{"formula": "Al₆In₃B₂C", "sg": "C2/m", "xc": "DFT-r2SCAN", "remark": "doubtful: the cell and its end members may not have kept one structure", "mixing enthalpy with respect to R3̄m InAl₂C and R3̄m InAl₂B [meV atom⁻¹]": 13.39}